Computed values

We ran DFT (r2SCAN) on Zr8O3N2 (space group C2/m) and found that its elastic shear modulus is 104 GPa and its Young's modulus E is 262 GPa. We ran DFT (r2SCAN) on NaTlF4 (space group P63mc) and found that its elastic shear modulus is 22 GPa and its Young's modulus E is 58 GPa. When ordered Cs2Li2CuGaSe2.5S1.5 (space group P2) is calculated with DFT (r2SCAN), the elastic shear modulus is 17 GPa and the Young's modulus E is 42 GPa. We ran r²SCAN+rVV10 on La9GaSe11 (space group C2) and found that its elastic shear modulus is 36 GPa and its Young's modulus E is 93 GPa. We ran r²SCAN+rVV10 on CaSnSeS (space group R3m) and found that its elastic shear modulus is 33 GPa and its Young's modulus E is 82 GPa. When Cu2Ni4(TeO6)(TeO3)2 (space group P2_12_12) is calculated with r²SCAN+U, the elastic shear modulus is 42 GPa and the Young's modulus E is 109 GPa. When cesium hexafluorotantalate(V) (CsTaF6) (space group R-3m) is calculated with DFT (r2SCAN), the elastic shear modulus is 6 GPa and the Young's modulus E is 17 GPa. We ran DFT (r2SCAN) on CsSc2Zr2N5 (space group P6_3/mmc) and found that its elastic shear modulus is 90 GPa and its Young's modulus E is 227 GPa.